Simulation summary

Nb1 Ni4 [Imma], (001) face, spin-paired calculation
functional: r2SCAN meta-GGA
workfunction: 4.77 eV

Ba1 Pd1 Tl1 [Pbcm], (011) face
functional: r2SCAN meta-GGA
workfunction: 2.80 eV

Mg2Ni3Si [R-3m], (10-17) surface, no spin
functional: r2SCAN+rVV10
workfunction: 3.98 eV

Y3Se2 [R-3m], (01-12) surface
functional: r2SCAN meta-GGA
workfunction: 2.88 eV